With HSE, we obtain for diffusion of the Ge interstitial or interstitialcy along the Σ7 (321)[-111] symmetric tilt grain boundary in diamond-cubic Si (charge 0) (remark: not checked against measurements) a segregation energy relative to the same defect in bulk Si (negative = favorable) of -2.69 eV.